Calculated properties

* y-Y$_2$Si$_2$O$_7$, selenium-on-oxygen substitution (Se$_{O}$) (site 5 of 5), substituted fraction x = 1/28: DFT-r2SCAN (remark: doubtful: the cell isn't fully relaxed) ΔE$_{sub}$ 4.9 eV
* tetragonal Ta$_4$Mo$_5$ (I4/mmm, #139), niobium-on-tantalum substitution (Nb$_{Ta}$), substituted fraction x = 1/12: rev-vdW-DF2 (remark: doubtful: it includes the strain energy of another functional's geometry) ΔE$_{sub}$ 0.1 eV
* tetragonal HfTaGe (I4/mmm, #139), lead-on-germanium substitution (Pb$_{Ge}$), substituted fraction x = 1/10: DFT-HSE06 ΔE$_{sub}$ 2.2 eV
* epsilon-VPO$_5$ (Cc, #9), germanium-on-phosphorus substitution (Ge$_{P}$), substituted fraction x = 1/4: LAK (remark: doubtful: it includes the strain energy of another functional's geometry) ΔE$_{sub}$ 5.0 eV
* C15 LaRh$_2$ (Fd-3m, #227), nickel-on-rhodium substitution (Ni$_{Rh}$), substituted fraction x = 1/16: DFT-PBEsol ΔE$_{sub}$ 0.3 eV
* cubic TiCr$_2$ (Fd-3m, #227), yttrium-on-chromium substitution (Y$_{Cr}$), substituted fraction x = 1/16: DFT-r2SCAN ΔE$_{sub}$ 3.7 eV
* trigonal HfPt$_2$S$_3$Se$_3$ (P3m1, #156), antimony-on-selenium substitution (Sb$_{Se}$) (site 2 of 3), substituted fraction x = 1/12: rVV10 ΔE$_{sub}$ 2.2 eV
* orthorhombic ordered SrMg$_{0.25}$Zn$_{0.75}$ (Pmm2, #25), hafnium-on-strontium substitution (Hf$_{Sr}$) (next to 2 Mg and 5 Zn), substituted fraction x = 1/16: WC (remark: doubtful: it includes the strain energy of another functional's geometry) ΔE$_{sub}$ 1.1 eV
* hexagonal Ti$_2$Si$_3$ (P6$_3$/mmc, #194), tungsten-on-titanium substitution (W$_{Ti}$), substituted fraction x = 1/16: mBEEF (remark: doubtful: it includes the strain energy of another functional's geometry) ΔE$_{sub}$ 1.5 eV
* trigonal Bi$_2$Sb$_4$Se$_3$Te$_6$ (P3m1, #156), lead-on-bismuth substitution (Pb$_{Bi}$) (next to 6 Te), substituted fraction x = 1/6: r2SCAN+D3(BJ) ΔE$_{sub}$ 0.0 eV
* cubic Zr$_7$Te (Fm-3m, #225), phosphorus-on-tellurium substitution (P$_{Te}$), substituted fraction x = 1/4: DFT-r2SCAN ΔE$_{sub}$ 0.2 eV
* orthorhombic Ba$_4$B$_2$N$_4$O (Cmce, #64), gallium-on-boron substitution (Ga$_{B}$), substituted fraction x = 1/8: DFT-HSE06 ΔE$_{sub}$ 4.0 eV
* orthorhombic CaCu$_2$O$_3$ (Pmmn, #59), silver-on-copper substitution (Ag$_{Cu}$), substituted fraction x = 1/16: DFT-HSE06 (remark: doubtful: the cells may differ in a second way, such as a distortion that only some of them made, so their differences needn't come from the stated change) ΔE$_{sub}$ 0.1 eV
* chalcopyrite CdGeAs$_2$ (I-42d, #122), tellurium-on-cadmium substitution (Te$_{Cd}$), substituted fraction x = 1/8: PET-MAD-S 1.6 (machine-learned potential) ΔE$_{sub}$ 2.2 eV
* wurtzite AlN (P6$_3$mc, #186), antimony-on-aluminum substitution (Sb$_{Al}$), substituted fraction x = 1/36: DFT-r2SCAN ΔE$_{sub}$ 7.3 eV
* monoclinic La$_3$Pd$_2$Sn$_4$ (C2/m, #12), strontium-on-lanthanum substitution (Sr$_{La}$) (8-fold site), substituted fraction x = 1/12: DFT-HSE06 ΔE$_{sub}$ 0.7 eV
* trigonal Nb$_6$SnS$_8$ (P-3, #147), selenium-on-sulfur substitution (Se$_{S}$) (4-fold site), substituted fraction x = 1/24: DFT-PBEsol ΔE$_{sub}$ 0.5 eV
* cubic PdAl$_2$ (Fm-3m, #225), zirconium-on-aluminum substitution (Zr$_{Al}$), substituted fraction x = 1/16: DFT-HSE06 (remark: doubtful: it includes the strain energy of another functional's geometry) ΔE$_{sub}$ 0.8 eV
* WC-type TaN, zinc-on-tantalum substitution (Zn$_{Ta}$), substituted fraction x = 1/18: SG4 (remark: doubtful: it includes the strain energy of another functional's geometry) ΔE$_{sub}$ 4.2 eV
* zinc blende BeS, antimony-on-sulfur substitution (Sb$_{S}$), substituted fraction x = 1/27: DFT (LDA) (remark: doubtful: it includes the strain energy of another functional's geometry) ΔE$_{sub}$ 4.9 eV
* diaboleite (H$_4$Pb$_2$CuO$_4$Cl$_2$), sulfur-on-chlorine substitution (S$_{Cl}$) (1-fold site), substituted fraction x = 1/4: WC (remark: doubtful: it includes the strain energy of another functional's geometry) ΔE$_{sub}$ 2.5 eV
* BaRh3Ge2 (P6/mmm), Al substituting for Ge, 1 in 12: r2SCAN+SOC (remark: doubtful: it includes the strain energy of another functional's geometry) ΔE$_{sub}$ -0.1 eV
* monoclinic ordered Ge$_{0.5625}$Si$_{0.4375}$ (Cm, #8), indium-on-germanium substitution (In$_{Ge}$) (site 8 of 9), substituted fraction x = 1/18: PET-OMAD-S (machine-learned potential) ΔE$_{sub}$ 0.7 eV
* orthorhombic Sr$_2$Ag$_4$GaSn$_3$ (C222, #21), indium-on-tin substitution (In$_{Sn}$) (4-fold site), substituted fraction x = 1/9: rev-vdW-DF2 (remark: doubtful: it includes the strain energy of another functional's geometry) ΔE$_{sub}$ 0.1 eV